compound; functional; Hirshfeld charge on the Mo in the product [e]
gas-phase oxidative addition MoHCp(CO)2 + SiH2Cl2 → MoH(SiH2Cl)CpCl(CO)2; ωB97X-D3(BJ); 0.32